Calculated properties

Sr3Sc2O5I2 [Cmmm]; r2SCAN+rVV10; electron effective mass for density of states calculations 1.41 m0; effective electron mass mn* in the direction of lowest mass 0.57 m0; energy of the next band above the CBM at the same k-point, relative to the CBM 0.25 eV; valence-band DOS effective mass 6.09 m0; mh* along the lightest direction 0.53 m0; energy separation to the next band at the valence band maximum 0.02 eV
trigonal InMg₂Te₂I₃ [P3m1]; r2SCAN+rVV10; electron effective mass for density of states calculations 0.87 m0; effective electron mass mn* in the direction of lowest mass 0.36 m0; heaviest principal electron mass 2.60 m0; energy of the next band above the CBM at the same k-point, relative to the CBM 1.61 eV; valence-band DOS effective mass 2.99 m0; mh* along the lightest direction 1.02 m0